Simulation summary

Crystal & Space group & Method & Result \\
\hline
Sc8Ru2Pt & Imm2, No. 44 & r2SCAN & DOS at the Fermi level (SOC included) 0.97 per eV per atom; cohesion energy calculated with SO coupling 5.03 eV atom⁻¹ \\
ordered Ba0.5Ca0.5F & R-3m, No. 166 & r2SCAN & G 18.7 GPa; Young's modulus E 48.7 GPa; Poisson's ratio 0.30; calculated density 3.40 g/cm3; modulus of hydrostatic compression 40.5 GPa; Ranganathan–Ostoja-Starzewski anisotropy index 0.92 \\